DFT results

- Fe2CuPt (P4/mmm): r2SCAN+rVV10 (remark: doubtful: it includes the strain energy of another functional's geometry) ΔH_mix relative to Fe3Pt (Pm-3m) and Cu3Pt (Pm-3m) -12.78 meV per atom
- FeCu5Pt2 (I4/mmm): MACE-MPA-0 (machine-learned potential) (remark: not the ground state; doubtful: the cell and its end members may not have kept one structure) ΔH_mix relative to Fe3Pt (Pm-3m) and Cu3Pt (Pm-3m) 44.35 meV per atom
- FeCu2Pt (P4/mmm): rev-vdW-DF2 (remark: doubtful: it includes the strain energy of another functional's geometry) ΔH_mix relative to Fe3Pt (Pm-3m) and Cu3Pt (Pm-3m) 85.17 meV per atom